- Fr3HF2 (P-3m1): PBEsol conduction-band effective mass 0.36 m₀
- monoclinic MnGeSe$_4$ (P2/m, #10), free-standing 2D crystal, 2-layer: r2SCAN work function 5.70 eV
- rhombohedral Ga$_3$AlP$_2$Sb$_2$ (R3m, #160), (11$\bar{2}$0) face, 10.2-Å-thick slab: LDA E$_{vac}$ − E$_{VBM}$ 4.96 eV
- tetragonal Y$_2$PtNi$_3$Si$_4$ (yttrium platinum nickel silicide) (P$\bar{4}$m2, #115), neutral yttrium-site vacancy, 30-site supercell, all Δμ = 0 relative to the elemental phases: MACE-MPA-0 (machine-learned potential) formation enthalpy 4.24 eV
- LaZrPd2Sb2 (P-3m1), (11-20) surface, 9.1 Å film: r2SCAN electronic DOS in a window of about ±0.2 eV centered on the Fermi energy 0.678 states/eV per atom
- tetragonal Mg$_2$HgZnS$_4$ (magnesium mercury zinc sulfide) (I$\bar{4}$2m, #121), (100) face, 5.7-Å-thick slab: WC electron affinity (EA) 3.36 eV
- Cu2ZnGeS2Se2 (Pmn21), (110) surface, 10.0 Å film: LDA E$_{vac}$ − E$_{VBM}$ 5.18 eV
- ScFeGe (P4/nmm), Pt substituting for Fe, 1 in 8: PBEsol electronic DOS in a window of about ±0.4 eV centered on the Fermi energy 0.943 states/eV per atom, spin polarization ratio near the Fermi energy -31.43 %, net spin magnetic moment per cell 7.085 Bohr magnetons, largest single-site spin moment (m$_{max}$) 1.403 Bohr magnetons
- trigonal HgTe (mercury telluride) (P3$_2$21, #154), platinum at the mercury position, 1 of 12 replaced: r2SCAN+SOC calculated widest DOS gap near the Fermi level E$_F$ 0.316 eV, calculated gap between the highest occupied and lowest unoccupied levels 0.316 eV [expt.: undoped HgTe (F-43m): band gap = 0.0 eV (300 K)]
- rhombohedral K$_2$PbW$_2$O$_8$ (potassium lead tungsten oxide) (R$\bar{3}$m, #166): G0W0+BSE binding energy of the lowest zero-momentum exciton 1.066 eV, lowest bright exciton energy 4.678 eV, refractive index at λ = 589 nm from the Bethe–Salpeter equation 1.963
- monoclinic Be$_2$Hg$_8$Se$_6$Te$_3$S (C2, #5): r2SCAN mixing enthalpy with respect to Imm2 BeHg$_4$Se$_3$Te$_2$ and Imm2 BeHg$_4$Se$_3$S$_2$ 8.763 meV/atom
- monoclinic CsK$_2$NaAu$_2$As$_2$ (Pm, #6): SevenNet-l3i5 (machine-learned potential) (remark: doubtful: it relaxed to a cell whose proportions differ from the given one's by over 8%) compression modulus 18 GPa
- Co3Pd (Pm-3m), (111) surface, 6.2 Å film: v2-sregTM net spin moment 1.45 Bohr magnetons per atom
- orthorhombic SrCu$_2$O$_3$ (strontium copper oxide) (Cmmm, #65), molybdenum at the strontium position, 1 of 6 replaced: HSE06 (remark: doubtful: it includes the strain energy of another functional's geometry) energy of substitution 0.17 eV
- rhombohedral In$_4$AlN$_3$P$_2$ (R3m, #160), (11$\bar{2}$0) face, 3.7-Å-thick slab: HSE06 calculated lowest direct band-gap energy E$_{dir}$ 2.449 eV
- orthorhombic RuPdGeSi (Pmn2$_1$, #31), (100) face, 9.4-Å-thick slab: OFR2 work function 4.59 eV
- monoclinic RuSi$_7$Ge$_8$ (Cm, #8), closely spaced dopants: r2SCAN (remark: doubtful) E(pair) − E(isolated defects) 0.225 eV
- tetragonal Ir-Sn compound Ir$_5$Sn$_7$ (I4mm, #107), ruthenium at the iridium position (9-fold site), 1 of 15 replaced: HSE06 electronic DOS in a window of about ±0.4 eV centered on the Fermi energy 0.320 states/eV per atom
- monoclinic Pt$_2$STe$_3$ (C2/m, #12): r2SCAN+D3(BJ) electronic DOS in a window of about ±0.4 eV centered on the Fermi energy 0.234 states/eV per atom
- cubic Zn$_4$P$_6$N$_{12}$S (I$\bar{4}$3m, #217), tin at the phosphorus position, 1 of 12 replaced: r2SCAN lattice parameter a 8.264 Å, avg. dopant–NN distance (4 neighbors) 1.972 Å, relative change in volume per atom 3.221 %
- orthorhombic ZrSi$_2$C$_3$ (Pmm2, #25), neutral hydrogen at an interstitial site, 24-site supercell, all Δμ = 0 relative to the elemental phases: HSE06 (remark: doubtful: it includes the strain energy of another functional's geometry) formation enthalpy 0.68 eV
- Cu5Zn2Al (I4/mmm), (100) surface, 5.6 Å film: r2SCAN work function 4.53 eV
- Cu2TeCl6 (R-3), sheet, 1 layer: LDA (remark: doubtful: it includes the strain energy of another functional's geometry) enthalpy of formation -0.63 eV per atom
- WP2 (Cmc21), Al substituting for W, 12.5% Al: r2SCAN electronic DOS in a window of about ±0.4 eV centered on the Fermi energy 0.206 states/eV per atom